α-cristobalite SiO2(101) with 4.9 single silanols per nm², etch step (*NH)SiF3 + HF(g) → *NH2 + SiF4(g) (HF breaking the last Si-N back bond), 1.63 nm² cell by r2SCAN+rVV10 (remark: the reference surface relaxed to a lower form) -> position of the slab's highest filled level prior to reaction, with the vacuum level set to zero -7.88 eV, lowest unoccupied level of the slab relative to the vacuum level before reaction -1.61 eV, slab HOMO energy vs. vacuum after reaction, with any gas-phase product removed -6.72 eV, E_LUMO of the reacted slab (E_vac = 0, any gas product removed) -1.44 eV